BaSrNiWO<sub>6</sub> (F-43m) was studied in r2SCAN+U, where its Λ<sub>50</sub> (r2SCAN+U phonon BTE, 300 K) equals 2.4 nm and its Γ<sub>4ph</sub>/Γ<sub>total</sub> of heat-carrying phonons at room temperature (r2SCAN+U, BTE) equals 35.8 %. CsNa<sub>6</sub>Hg<sub>4</sub> (P-6m2) was studied in r²SCAN, where its computed bandgap equals 0.0 eV. Within r²SCAN, Sc4ZrO (C2/c) (remark: the magnetic order is undecided) is found to have a maximum local magnetic moment of 0.15 Bohr magnetons, a saturation magnetization of 0.00 T, a modulus of the electron spin polarization P(E<sub>F</sub>) of 0.00 % and a min(E<sub>non</sub>-FM) − E<sub>FM</sub> of -4 meV per magnetic atom. hexavanadium tridecaoxide (Cm) was studied in r2SCAN+U, where its crystal density equals 3.92 g/cm^3, its ΔE vs. competing phases equals -3 meV per atom and its density of states at the Fermi level equals 0.06 per eV per atom. When V6O13 (C2/m) is measured, the density is 3.92 g/cm³. Within r²SCAN, Er<sub>6</sub>BeS<sub>5</sub> (C2/m) is found to have a plasma energy ħω_p (r2SCAN) of 3.67 eV, a ρ(300 K) for 8 nm × 8 nm wire from r2SCAN of 53.1 uOhm cm, a ρ<sub>ph</sub>(77 K) from Ziman's resistivity formula of 4.22 uOhm cm, a Drude relaxation time at room temperature (r2SCAN) of 13.4 fs, a temperature coefficient of resistivity (TCR) due to electron-phonon scattering at room temperature, calculated with r2SCAN of 0.380 % per K and a resistivity ratio of the least conductive to the most conductive direction at the r2SCAN level of 1.05. Within r²SCAN, Sc<sub>4</sub>GeS<sub>3</sub> (I4/mmm) is found to have an average volume per atom of 19 Å^3/atom. Within r²SCAN, the (10-10) surface of Pb3SnO8 (P3221) is found to have a surface energy of 0.2 J/m^2. hexagonal La2O3 (P-3m1) was studied in r2SCAN+rVV10, where its formation energy per atom equals -3.7 eV atom⁻¹. When La2O3 (P-3m1) is measured, the formation enthalpy is -1794.1 kJ/mol (298 K). Ti<sub>2</sub>SnO<sub>6</sub> (P-31m) (gap: HSE06, wavelength: 193, thickness: 500) was studied in r2SCAN with independent particles and HSE06's gap, where absorption reaches 1 per μm (remark: by direct transitions alone, 0.71 eV above the indirect gap), where its E(α = 1 μm⁻¹) equals 4.18 eV. ordered Mg<sub>0.5</sub>Cd<sub>0.5</sub>Te (P-4m2) was studied in r2SCAN+rVV10, where its static dielectric constant equals 9. Within HSE06, ordered Hg<sub>0.75</sub>Zn<sub>0.25</sub>Te (I-42m) is found to have a computed smallest valence-to-conduction band separation at the same k-point of 0.47 eV. A (010)-oriented surface of YGe<sub>2</sub> (Cmmm) was studied in GGA-PBEsol, where its E<sub>vac</sub> − E<sub>F</sub> equals 4.6 eV. Y3N2 (R-3m) was studied in r2SCAN+rVV10, with independent particles, where its imaginary refractive index k of the film at 365 nm equals 0.89 and its refractive index n of the film at 365 nm equals 2.30. Ho2SeS2 (Fddd) was studied in HSE06, where its crystal density equals 5.92 g/cm^3 and its ΔE vs. competing phases equals 3 meV per atom. CsNdZnTe<sub>3</sub> (Cmcm) was studied in r²SCAN, where its r2SCAN-BTE κ<sub>l</sub> ∥ a at room temperature equals 1.24 W/(m K), its b-axis κ<sub>l</sub> at room temperature obtained by solving the BTE with the r²SCAN functional equals 0.31 W/(m K), its κ<sub>L</sub> along c at room temperature (r2SCAN-BTE) equals 0.69 W/(m K), its phonon mean free path at 50% cumulative lattice thermal conductivity at room temperature (BTE, r2SCAN) equals 10.2 nm, its κ<sub>L</sub> (avg., isotopically pure, 300 K, r2SCAN-BTE) equals 0.75 W/(m K) and its four-phonon (4ph) share of scattering among the phonons responsible for heat transport at room temperature from the Peierls–Boltzmann equation in r2SCAN equals 14.9 %. Within r2SCAN+rVV10, a (111)-oriented surface of LiZr<sub>2</sub>Sb<sub>3</sub> (P-4m2) is found to have a surface energy of 0.9 J/m^2.